formula  symmetry  system  method  density of states within about 0.2 eV of the Fermi level [states/eV per atom]
CaAu3Zn3  P63/m  (0001) surface, 8.4 Å film  r²SCAN  0.369